DFT results

In₂O₃ in the amorphous state, In atom (neighbours O at 2.02, 2.08, 2.12, 2.20 and 2.24 Å; nearest metal In at 3.22 Å; 2.21 Å from the defect) at an O vacancy (charge +2; the missing O was bonded to 3 In; nearest metals In at 2.2 Å, In at 2.4 Å, In at 2.6 Å, In at 3.2 Å and In at 3.6 Å) / r2SCAN (remark: such values missed their lab check, which had only other elements; a learned potential made the glass) / ¹¹⁵In quadrupole coupling C_Q (eQV_zz/h): -262 MHz / ηQ: 0.60
amorphous In-Ga-Zn oxide (In:Ga:Zn = 4:1:1), In atom (bonded to 6 O at 2.05 to 2.38 Å), defect-free, quenched sample 4 / HSE06 on r²SCAN geometries (remark: such values missed their lab check, which had only other elements; a learned potential made the glass; the sign means little, as η is near 1) / ¹¹⁵In quadrupole coupling C_Q (eQV_zz/h): -159 MHz
amorphous InGaO_x (In/Ga = 3/1), In atom (bonded to 6 O at 2.12 to 2.25 Å), melt-quench model no. 4, without defects / r²SCAN with semicore states (remark: such values missed their lab check, which had only other elements; a learned potential made the glass) / ¹¹⁵In quadrupole coupling C_Q (eQV_zz/h): 189 MHz
amorphous InZnO_x (In/Zn = 1/1), In atom (bonded to 5 O; 3.52 Å from the defect) at interstitial H (charge +1; as a hydroxyl; nearest metals Zn at 2.5 Å, In at 2.6 Å, In at 2.6 Å, Zn at 2.6 Å and Zn at 2.9 Å) / r2SCAN (remark: such values missed their lab check, which had only other elements; a learned potential made the glass; includes a lasting rearrangement of the glass) / ¹¹⁵In quadrupole coupling C_Q (eQV_zz/h): -99 MHz / ηQ: 0.71